Simulation summary

| compound | method | remark | energy relative to an adatom on the pristine sheet (at its deepest site) [eV] | energy relative to an adatom on the pristine sheet (at the transition state for passing through) [eV] |
|---|---|---|---|---|
| single Mn atom on suspended monolayer h-BN with a B monovacancy, 6% biaxial tension applied | RPBE on r2SCAN+rVV10 geometries | the same calculation in r2SCAN+rVV10 missed its lab check | -8.05 | -8.02 |